First-principles data

CaY (R-3m) | r²SCAN | resistivity times mean free path along worst axis 34.9 ×10⁻¹⁶ Ω m² | spin polarisation of current -20 %
CaMg₂Cu₄ (I4/mmm, No. 139) | r²SCAN | width of hyperbolic range 0.00 eV | mean interband ε2 from 800 to 2500 nm 44
SrNi₂RhGa₄ (R3̄m, No. 166) | r²SCAN | resistivity times mean free path along worst axis 45.5 ×10⁻¹⁶ Ω m²
Mg₂HfSnO₆ (R3, No. 146) | r²SCAN | gap slope with pressure 40.1 meV/GPa | computed gap slope with log volume -7.01 eV | computed least direct gap slope with log volume -6.58 eV | hydrostatic bulk modulus 175 GPa
BaReO₄ (I4₁/a, No. 88) | HSE06 | computed band gap 1.96 eV
Mg₃Ag₄Ga (R3̄m, No. 166) | r²SCAN | volume 17.5 Å³/atom
Sr₂CaPd₄Sn₃ (P4̄m2, No. 115) | r²SCAN | energy of formation -0.77 eV/atom
Pd₈Cu (I4/mmm, No. 139) | r²SCAN | mean Bader basin volume (Pd) 15.0 Å³ | mean Bader basin volume (Cu) 11.1 Å³
C10H8HgI2N2S2 (C2/c) | r2SCAN+rVV10 | mean Bader basin volume (N) 14.5 Å³ | mean Bader basin volume (H) 6.8 Å³ | mean Bader basin volume (Hg) 24.8 Å³ | mean Bader basin volume (C) 10.4 Å³ | mean Bader basin volume (S) 23.9 Å³ | mean Bader basin volume (I) 52.6 Å³
ZnGeAs2 (P-4m2) | r²SCAN | states at the Fermi level per eV per atom of its element (Zn 3d) 0.003 | states at the Fermi level per eV per atom of its element (Ge 4s) 0.007 | states at the Fermi level per eV per atom of its element (Ge 4p) 0.005 | states at the Fermi level per eV per atom of its element (As 4s) 0.002 | states at the Fermi level per eV per atom of its element (As 4p) 0.037
GaSb2Te2Cl4 (P-1) | r2SCAN+rVV10 | energy of formation -0.84 eV/atom
Zr₂Au₃Al₂ (C2/m, No. 12) | r²SCAN | shear modulus 63.3 GPa | Young's modulus 165 GPa | Poisson ratio 0.30 | density 10.8 g/cm³ | hydrostatic bulk modulus 140 GPa | universal anisotropy index 0.21
Nb₂CuZn (P4/mmm, No. 123) | r²SCAN | absorption of a small sphere in water (400 to 700 nm) 12 μm²/μm³ | absorption of a small sphere in water (700 to 1350 nm) 5.8 μm²/μm³
GeNb₃(PO₄)₆ (R3, No. 146) | r²SCAN | electron density of states mass 4.5 m_e | effective density of conduction states at 300 K 2.4e+20 per cm³ | distance to the next conduction band of its spin 0.05 eV | distance to the conduction bottom of the other spin 0.20 eV | hole mass 8.2 m_e | hole density of states mass 6.2 m_e
MgV₃O₉ (C2/c, No. 15) | HSE06 | computed band gap 1.12 eV
TiCrB₂ (Amm2, No. 38) | r²SCAN | colour CIELAB (L*) 75 | colour CIELAB (a*) 4 | colour CIELAB (b*) 0.00 | colour CIELAB (C*) 4